Computed values

Calculations on the third intermediate in the aqueous cleavage of the Mo-O bond of MoO2(OH)-OMoO2OH (a cluster model of MoO3) by acetic acid (3 further explicit waters, etchant at 1 mol/L, a path on which the metal first binds the new group; at this point: with the bond whole and a new group other than water on the metal) with ωB97M-V/SMD//B3LYP-D4 yield a Wiberg bond index of the Mo–O bond to the leaving group of 0.15, a charge of the central Mo in Knizia's intrinsic atomic orbital scheme of 1.87 e and an IAO-derived partial atomic charge on the O being displaced of -0.80 e.
Calculations on oxygen-doped wurtzite Al0.83Sc0.17N (6.25% of the anion sites) with 2.08% compensating cation vacancies (zero stress, one Al39Sc8N45O3 special quasirandom structure (SQS)) with r2SCAN+rVV10 yield an effective coordination number (ECN) of O of 2.8 and a mean interatomic distance from O to its bonded neighbors of 1.837 Å.
Calculations on the reaction 9 RhSi(s) + Si3H8(g) → 3 Rh3Si4(s) + 4 H2(g) with rev-vdW-DF2 (remark: not checked against measurements) yield a ΔE_rxn (electronic) of -0.94 eV, a reaction free energy at 200 °C with each gas at 1 bar of -2.38 eV, a reaction free energy at 300 °C with each gas at 1 bar of -2.64 eV and a reaction free energy at 400 °C with each gas at 1 bar of -2.91 eV.
With r2SCAN+rVV10 with HSE06 band edges, we obtain for interstitial Pt in zinc-blende InP (space group F-43m) (remark: a lower state may be missing; spin-orbit coupling matters here, and is left out; less sure for a partly filled d or f shell) an E(+/0) - E_VBM of 0.46 eV and a donor ionization energy (+/0) of 0.95 eV.
Calculations on splitting of surface-bound MoO(acac) into MoO* and acac* at Mo(111) (acac: acetylacetonate) with optB88-vdW//rev-vdW-DF2 (remark: this method puts whole depositions too far uphill) yield a surface reaction energy ΔE, each adsorbate in its own cell of -0.01 eV.
With rev-vdW-DF2, we obtain for the adsorption complex of cyclo[CH(SiCl)CHCHCHCH] on the (011) plane of MnP-type RhSi terminated by Si atoms (b the shortest axis, c the longest) (remark: this method missed its lab check) an E_form using HCl, SiH4, CH4 and H2 gases as references of 2.91 eV.
Calculations on the gas-phase dissociation 1,3-C4H6 → CH2CHCCH2 + H (parent molecule: 1,3-butadiene) with r2SCAN-D4//ωB97X-D3(BJ) (remark: not checked against measurements) yield a bond dissociation energy at 0 K of 3.94 eV.
With r2SCAN+rVV10 on rev-vdW-DF2 geometries, we obtain for an ordered monolayer of the phosphonic acid C12H27O3P (R-PO(OH)2 → RPO3* + H2, R = dodecyl) on unmodified copper (111) (coverage 5.21 molecules nm⁻², 2 per surface cell) (remark: this kind of calculation missed its lab check; such changes were mostly too negative; includes a rearrangement of the surface; without spin, though the layer may be magnetic) a ΔΦ of -0.59 eV.
With r²SCAN, we obtain for a Cl(Li) center in LiAl (space group Fd-3m, cubic) a defect relaxation volume (256-site supercell) of 17.8 Å3, a shortest defect–Li distance of 2.41 Å and a Bader charge on the Cl point-defect atom of -1.09 e.
Calculations on one O atom captured by the C monovacancy in WC (space group P-6m2, hexagonal) (oxygen with 6 W and 8 C in its coordination shell) with RPBE on rescaled r2SCAN geometries (remark: not checked against measurements) yield an interstitial O–vacancy binding energy without zero-point correction (positive = attractive) of 6.20 eV and a zero-point-corrected vacancy binding energy E_bind of interstitial O (ZPE from r2SCAN, positive when binding is favorable) of 6.25 eV.
Calculations on an O atom (bonded to 3 In at 2.06 to 2.12 Å) in amorphous InGaZnO_x (In/Ga/Zn molar ratio 4/2/3) (pristine, quenched model 4) with LAK on r2SCAN geometries (remark: such values missed their lab check; a learned potential made the glass) yield a ¹⁷O QCC (C_Q) of 4.80 MHz.
Calculations on the gas-phase reaction SiCl2(OiPr)2 → SiCl(OiPr)2 + Cl with a collision-limit estimate on ωB97M-V//PBE0-D3(BJ) (remark: not checked against measurements) yield a maximum possible log10 k∞ at 200 °C, k∞ in s⁻¹ of -36.6, a maximum possible log10 k∞ at 300 °C, k∞ in s⁻¹ of -27.0 and a maximum possible log10 k∞ at 400 °C, k∞ in s⁻¹ of -20.3.
With PBEsol, we obtain for the band of the Al-O stretch of OH bonded to two Al (mixed with the motion of the slab's own bonds; 3 modes per cell) at the reacting site after the step O-H* + HfI4 → O-HfI3* + HI on hydroxylated α-Al2O3(0001) (15.3 bridging OH/nm²) (slab model with a cell area of 1.4 nm²) (remark: such values missed their lab check in r2SCAN+rVV10; the product may have lower forms; less sure, as it couples to atoms that were held) a harmonic vibrational frequency (intensity-weighted average) of 666 cm⁻¹.
With r²SCAN, we obtain for an In atom (neighbours O at 2.14, 2.14, 2.15, 2.17 and 2.25 Å; nearest metal In at 3.19 Å; 4.31 Å from the defect) at an O vacancy holding one H (charge 0; as H on metal; the missing O was bonded to 1 In, 1 Ga and 1 Zn; nearest metals Ga at 1.8 Å, In at 2.0 Å, Zn at 2.5 Å, Zn at 2.8 Å and Ga at 3.6 Å) in InGaZnO4 (amorphous) (remark: a learned potential made the glass; it may ionize in a larger cell; this form is never the stable one in HSE06) a s contribution to the local spin moment in the PAW sphere of 0.003 electrons, an α minus β p-electron population in the atom's PAW sphere of 0.001 electrons and a n_d↑ − n_d↓ in the atom's PAW sphere of 0.000 electrons.
Calculations on gaseous MoCp(CO)3 (name: tricarbonyl(cyclopentadienyl)molybdenum) with ωB97M-V//ωB97X-D3(BJ) yield an adiabatic ionization energy of 7.14 eV.
With a collision-limit estimate on ωB97M(2)//PBE0-D3(BJ), we obtain for the gas-phase reaction HfCl → Hf + Cl (remark: not checked against measurements; spin-orbit coupling is treated only roughly) a maximum possible log10 k∞ at 200 °C, k∞ in s⁻¹ of -37.4, a maximum possible log10 k∞ at 300 °C, k∞ in s⁻¹ of -28.3 and a maximum possible log10 k∞ at 400 °C, k∞ in s⁻¹ of -21.9.
Calculations on one Ru atom on free-standing monolayer 1T-PtS2 with two S vacancies, one in each face and as close as they can be with RPBE on r2SCAN+rVV10 geometries (remark: not checked against measurements; the empty opening is metastable; a trap on the path costs more to leave; assumes that the spin changes freely; leaving the opening costs more) yield a through-plane migration barrier across the sheet from the landing site of 0.72 eV.
Calculations on gaseous Zn(iPr)2⁺ (doublet, cation of: diisopropylzinc) with ωB97X-D3(BJ) yield a q_Hirshfeld(Zn) of 0.56 e, a Hirshfeld charge on each isopropyl ligand of 0.22 e, an integrated spin density on the Zn atom (Hirshfeld partitioning) of 0.02 and a Hirshfeld spin population on each isopropyl ligand of 0.49.
With PBEsol on r2SCAN geometries, we obtain for one impact of a neutral 14.3 eV Xe atom on bare (111) face of Pt (45° off-normal incidence, aimed along a line 1.30 Å from one top-layer Pt atom and 0.93 Å from another, substrate temperature 0 K, at the instant of maximum force on the projectile) (remark: not checked against measurements; one trajectory, not a mean) a potential energy change ΔE_pot from the resting slab and far-off projectile of 4.81 eV.
With r2SCAN+rVV10//rev-vdW-DF2, we obtain for the BN(a) → B(a) + N(a) dissociation step on the Al/Rh-terminated RhAl(110) facet (remark: not checked against measurements) a surface reaction energy ΔE, each adsorbate in its own cell of 0.93 eV.
Calculations on the (V(O)–H(i)) defect complex in HfSiO4 (space group I4_1/amd, tetragonal) (charge 0, spin 1/2, about Cs symmetry, nucleus: Si with 4 O at 1.62 to 1.63 Å, 3.6 Å from the atom with the most spin) with r2SCAN on HSE06 geometries (remark: this charge is never the stable one) yield a net unpaired spin inside the atomic Voronoi polyhedron of 0.010 electrons.
Calculations on an O atom (bonded to 4 In; 3.83 Å from the defect) at interstitial H (charge +1; as a hydroxyl; nearest metals Zn at 2.4 Å, Zn at 2.6 Å, In at 2.6 Å, In at 2.8 Å and In at 3.0 Å) in amorphous indium zinc oxide with an atomic In:Zn ratio of 1:1 with HSE06 on r2SCAN geometries (remark: such values missed their lab check; a learned potential made the glass; the sign means little, as η is near 1) yield a ¹⁷O QCC (C_Q) of -2.03 MHz.
Calculations on the reaction O(surface) + 2 HBr(g) → 2 Br(surface) + H2O(g) on initially bare ZrO2(-111) (monoclinic phase), 5.3 O/nm² exchanged, 2 Br in for every O out (in-plane supercell area: 1.33 nm2) with rev-vdW-DF2//r2SCAN+rVV10 (remark: not checked against measurements; a rebuilt layer, which a real surface needn't reach) yield an average reaction energy from zero to this coverage of -0.84 eV and a mean reaction energy between 3.0 nm⁻² and this coverage of 0.18 eV.
With r²SCAN, we obtain for the (B(Al)–N(i)) defect complex in wurtzite AlN (in the q = +3 charge state) an Al Bader charge (mean of 7 atoms, 3.2 Å from defect centre) of 2.39 e, an Al Bader charge (one atom, 3.3 Å from the defect center) of 2.40 e, an Al Bader charge (one atom, 3.4 Å from the defect center) of 2.40 e, a N Bader charge (one atom, 3.7 Å from the defect center) of -2.39 e and a N Bader charge (one atom, 3.8 Å from the defect center) of -2.38 e.